First-principles data

[LC-ωPBE] antifluorite disodium selenide: calculated E_gap = 7.6 eV
[vdW-DF3-opt2] Cd2YAsO6 (R3, #146): calculated E_gap = 1.9 eV